Computed values

| Formula | Symmetry | System | Functional | Remark | Result |
|---|---|---|---|---|---|
| orthorhombic NbWMo2S8 | Imm2 | - | r²SCAN | doubtful | density of states within about 0.4 eV of the Fermi energy 0.219 states/eV per atom |
| tetragonal PbCuO2 | P4/mmm | - | LDA | - | formation enthalpy -0.93 eV per atom |
| orthorhombic hafnium(IV) silicate | Ima2 | at 3 GPa | GGA-PBEsol | doubtful | hole eff. mass (directional harmonic avg.) 2.181 m_0 |
| monoclinic Li2CoGeO4 | P2/m | +2% strain applied along the [010] axis | GGA-PBE | - | atomic volume 9.3 A^3/atom |
| tetragonal VNbCN | P4/mmm | - | RPBE | - | density of states within about 0.2 eV of the Fermi energy 0.555 states/eV per atom; ⟨vF⟩ 5.266 10⁵ m/s |
| CuInBr4 | C2/m | at 0.5 GPa | PBE+D3(BJ) | - | lattice parameter along the a axis 12.42 angstrom; b 3.873 angstrom; cell length c 6.629 angstrom; density ρ 5.272 g cm⁻³; nearest-neighbor distance averaged over all atoms 2.658 angstrom; distance from indium to the closest atom in its first coordination shell 2.641 angstrom |
| cubic La2ScGaO6 | Fm-3m | - | SevenNet-l3i5 (machine-learned potential) | - | lowest ω_opt(Γ) (< 0 if imaginary) -235.4 1/cm |
| trigonal WMoSe2Te2 | P3m1 | - | r2SCAN+rVV10 | doubtful: it includes the strain energy of another functional's geometry | formation enthalpy -0.40 eV per atom |
| monoclinic InGaAsP | Pm | - | SCAN | doubtful: it includes the strain energy of another functional's geometry | E − E(Pmc21 ordering) 11.77 meV per atom |
| tetragonal V4TaC5 | I4/mmm | - | MACE-MPA-0 (machine-learned potential) | - | lowest ω_opt(Γ) (< 0 if imaginary) 106.2 1/cm |
| rhombohedral KLiBi2O6 | R3 | - | GGA-PBE | - | atomic volume 14.8 A^3/atom |
| tetragonal lead(II) zirconate | P4mm | - | GGA-PBEsol | - | lowest ω_opt(Γ) (< 0 if imaginary) -60.31 1/cm |